First-principles data

DFT (r2SCAN) gives hexagonal Sn3Rb (space group P6_3/mmc) a net magnetic moment μ of 0.00 μB/atom.
DFT (r2SCAN+U) gives tetragonal cupric chromite (space group I4_1/amd) (start: r²SCAN+U) a r²SCAN+U bandgap before the G₀W₀ correction of 0.79 eV.